Simulation summary

- a-InGaZnO4 obtained at a quenching rate of 270 K ps⁻¹, O atom (bonded to 2 In and 1 Zn at 1.88 to 2.10 Å), defect-free, quenched sample 8: HSE06 on r2SCAN geometries (remark: such values missed their lab check; a learned potential made the glass) ¹⁷O QCC (C_Q) 4.61 MHz